First-principles data

tetragonal (P42/nmc) Hf0.5Zr0.5O2 with Mg on 3.12% of the cation sites and compensating vacancies on 1.56% of the O sites, clamped to the polar phase's (001) plane at 0% biaxial strain, in its own lowest orientation, one quasi-random Zr16Hf15MgO63 cell; r2SCAN+rVV10; crystal volume per cation-sublattice site: 33.43 Å^3; average biaxial film stress σf (compressive negative): 0.9 GPa
monoclinic HfO2 (space group P21/c), interstitial H next to interstitial H, charge +1, spin 1/2, about C1 symmetry, nucleus: Hf with 7 O at 2.03 to 2.28 Å, 3.55 Å from the atom with the most spin; DD-PBE0 on HSE06 geometries (remark: hardly checked against measurements for such a metal; this charge is never the stable one; the orbital term is left out, and may be large; the isotropic part lacks core polarization); ¹⁷⁷Hf isotropic hyperfine parameter a_iso: 12.0 MHz; ¹⁷⁷Hf anisotropic hyperfine parameter b (A∥ = a + 2b): -0.39 MHz
gas-phase reaction Ge(SiCl3)Cl3 → GeCl3 + SiCl3; a collision-limit estimate on ωB97M(2)//PBE0-D3(BJ) (remark: not checked against measurements); log10 of an upper bound on the high-pressure rate constant in s⁻¹ at 200 °C: -12.5; log10 of an upper bound on the high-pressure rate constant in s⁻¹ at 300 °C: -6.8; log10 of an upper bound on the high-pressure rate constant in s⁻¹ at 400 °C: -2.8
low-density amorphous InGaZnO₄ (5.53 g/cm³), O atom (of a hydroxyl; neighbours Ga at 2.03 Å (which has 5 O), In at 2.08 Å (4 O); H at 0.981 Å; 0.98 Å from the defect) at interstitial H (charge +1; as a hydroxyl; nearest metals Ga at 2.4 Å, In at 2.7 Å, Ga at 2.8 Å, Zn at 2.9 Å and In at 3.5 Å); HSE06 on r2SCAN geometries (remark: such values missed their lab check; a learned potential made the glass); C_Q(¹⁷O): 7.16 MHz; quadrupolar asymmetry parameter ηQ: 0.59
a-Si₃N₄ surface bearing 4.3 NH₂ groups and 4.3 NH groups per nm², reaction N-H* + Ru(EtCp)(NC4H4) → N-Ru(EtCp)* + pyrrole (Ru(EtCp)(NC4H4) = (ethylcyclopentadienyl)(pyrrolyl)ruthenium) at a full inhibitor layer of acetylacetone (enol) (bound by Hacac + NH2* → C5H7O2* + NH3; 3.4 per nm²), less one molecule per cell,, surface cell area 1.16 nm²; r2SCAN+rVV10 (remark: not checked against measurements; its edge-sharing tetrahedra may be unusually reactive; one patch of a glass that a learned potential made; the slab has a lower form); apparent barrier (transition state vs. separated reactants): 1.67 eV; activation barrier relative to the adsorbed state: 2.54 eV; inhibitor-induced shift in transition-state energy (inhibited minus uninhibited surface, each at its best site): 1.39 eV; ΔE, separated reactants → adsorbed products: 1.24 eV; reaction energy between isolated reactants and isolated products: 2.04 eV
C_Si near the interface of SiO₂ with the polar (0001) and (000-1) faces of 4H-SiC, in 4H-SiC, 3.8 Å from C-face SiO₂/4H-SiC(0001̄) interface 2, site coordinated by 4 C; DFT-HSE06 (remark: one site in one model; its depth differs with its charge; this method missed its lab check); isotropic C1̄3 hyperfine coupling of the atom with the most spin at charge state +1: 80.0 MHz
cyclo[SiSiSi](ad) → SiSiSi(ad) isomerization at the Ru(101̄5) surface; optB88-vdW//rev-vdW-DF2 (remark: the same calculation in rev-vdW-DF2 missed its lab check; an adsorbate's atoms are at most weakly bonded to each other); reaction barrier measured from the adsorbed reactant: 0.89 eV
4H-carborundum, S incorporated on the Si sublattice, at the k site of Si, total magnetic moment 0 μ_B for q = +2 and 1 μ_B for q = +1; DD-r2SCAN (remark: the same atoms are lower as another defect; such values missed their lab check); spectral width of the emission at T = 0 K (h⁺ capture, initial q = +1): 0.50 eV
diffusion of the Si vacancy along the coincidence interface of Si-terminated CoSi2(111) with two sheets of graphene, matched at 3:7 surface cells, rotated by 10.9°, graphene strained by 0.1% and 0.1%; RPBE+D4 (remark: the same calculation in r2SCAN missed its lab check; an idealized interface; its dispersion energy is unsure); migration barrier along [1̄01]: 1.41 eV; migration barrier along [12̄1]: 1.41 eV; lowest-direction migration energy relative to bulk: -0.45 eV; migration barrier in the easiest direction minus the bulk's, plus the segregation energy: -1.56 eV
cubic ruthenium monoaluminide (space group Pm3̄m, No. 221), step running parallel to [011] on Al-terminated (100) terraces, unreconstructed, one layer high, from the vicinal (3 -1 1) surface with terraces 6.3 Å wide, third lowest-energy edge termination in PBEsol at midway chemical potentials, whose least coordinated atom is Al with 7 neighbours, with 1 fewer Al atom per period than the crystal and its terraces would have, for the Ru atom with 13 neighbours within 3.09 Å; DFT-PBEsol; z − z_bulk (z along the outward normal of the vicinal surface): 0.03 Å; mean bond strain with respect to the bulk crystal: -0.2 %; centre of the occupied d band (εd − EF): -2.27 eV
Lu-doped wurtzite GaN with Lu on 33.3% of cation sites, (0001) film, -3% biaxial strain, one Ga₃₂Lu₁₆N₄₈ SQS; DFT-r2SCAN (remark: not checked against measurements); unit-cell parameter a: 3.264 Å; lattice constant c: 5.438 Å
amorphous In-Ga-Zn-O (In:Ga:Zn = 1:1:4), Zn atom (bonded to 4 O; 2.03 Å from the defect) at an O vacancy (charge +2; the missing O was bonded to 2 In, 1 Ga and 1 Zn; nearest metals In at 1.9 Å, Zn at 2.0 Å, Ga at 2.4 Å, In at 2.6 Å and Zn at 3.2 Å); HSE06 on r2SCAN geometries (remark: such values missed their lab check; a learned potential made the glass); ⁶⁷Zn C_Q: 37.2 MHz
zinc-blende aluminum monophosphide, Ge incorporated on the Al sublattice; DFT-r2SCAN (remark: this charge state isn't settled); minimum Ge–P interatomic distance in charge state 0: 2.41 Å; magnitude of the Ge displacement from its lattice site for defect charge 0: 0.06 Å
reaction SiH* → H* + Si* on Mo/Si-terminated tetragonal MoSi2(110); rev-vdW-DF2 (remark: this method missed its lab check); reaction barrier measured from the adsorbed reactant: 0.19 eV
a-GaZnO (Ga:Zn = 1:5), Ga atom (bonded to 4 O; 2.73 Å from the defect) at interstitial H (charge +1; as a hydroxyl; nearest metals Ga at 2.3 Å, Zn at 2.6 Å, Ga at 2.7 Å, Zn at 2.9 Å and Zn at 3.1 Å); DFT-r2SCAN (remark: not checked against measurements; a learned potential made the glass; without the cell's charged background, about 0.2 eV higher per unit of positive charge; with the core hole its sign may differ); initial-state ΔBE(Ga 1s) vs. the Ga mean in the defect-free film: -0.14 eV; defect-induced initial-state shift in the Ga 1s binding energy of the same atom: 0.07 eV
cubic Zr₃Al (space group Pm3̄m, No. 221), r2SCAN-relaxed structure; PBEsol + Boltzmann transport with a constant relaxation time (remark: the same calculation in r2SCAN missed its lab check on Hall coefficients for a constant mean free path; the mean Hall coefficient's sign depends on the scattering that is assumed); ordinary RH at 295 K (low-field limit, negative if electron-like): 1.08 ×10⁻¹⁰ m³/C